Computed values

| Crystal | Symmetry | Case | Functional | Remark | Result | expt. |
|---|---|---|---|---|---|---|
| Si2CGe | No. 8 | - | PET-OMat-S (machine-learned potential) | - | volume 15 Å³ per atom | - |
| brookite TiO2 | Pbca | (010) surface, 9.2 Å film | r2SCAN | doubtful: it includes the strain energy of another functional's geometry | surface energy 1.2 J/m² | TiO2 (brookite, Pbca): mean surface energy = 1 J/m² (calorimetry) |
| pyrite-type ruthenium disulfide | - | (001) slab, 8.4 Å film | r2SCAN | - | ionization potential 5.1 eV | - |
| antifluorite sodium oxide | - | (111) slab, 16.0 Å film | LDA | - | ionization potential 3.4 eV | - |
| Fe2MoB4 | No. 71 | (001) slab, 12.5 Å film | PBEsol | - | work function 4.7 eV | - |
| hexagonal H4NF | - | (10-10) slab, 11.3 Å film | r2SCAN+D3(BJ) | - | ionization potential 7.1 eV | - |
| Be2CaGe2 | No. 129 | (100) slab, 4.0 Å film | LDA | doubtful: it includes the strain energy of another functional's geometry | surface energy 1.3 J/m² | - |
| Ga3In2As5 | No. 160 | (11-20) slab, 4.1 Å film | PBEsol | - | ionization potential 5.2 eV | - |
| CoNiSi2 | Pmc21 | - | PBEsol | - | volume 12 Å³ per atom | - |
| PtSnS2Se2 | No. 10 | 2D sheet, 1 layer | r2SCAN+D3(BJ) | - | ionization potential 6.3 eV | - |
| TiHfMgO5 | No. 38 | - | SCAN | doubtful | mean electron mass 3.07 electron masses | - |
| Hf2S | P63/mmc | (10-10) surface, 5.8 Å film | MACE-MPA-0 (machine-learned potential) | - | surface energy 1.8 J/m² | - |
| 2H-molybdenum ditelluride | No. 194 | Fe_Mo, under +2% of biaxial strain in the (0001) plane, 1 in 8 | rev-vdW-DF2 | doubtful: the moment doesn't fit the electron count, so bands are partly filled on this k-mesh | net spin moment of the cell 1.56 μB; largest spin moment on one atom 1.581 μB | - |
| AlGa2SbAs2 | No. 44 | (100) slab, 8.3 Å film | HSE06@PBE | - | electron affinity 3.8 eV | - |
| VTiSi4 | No. 22 | (110) slab, 8.1 Å film | PBE | - | density of states within about 0.2 eV of the Fermi level 0.673 states/eV per atom | - |
| Ga3InCu4O8 | No. 10 | - | r2SCAN+D3(BJ)-ATM | - | calculated widest gap near the Fermi level 1.078 eV; calculated gap between filled and empty levels 1.078 eV | - |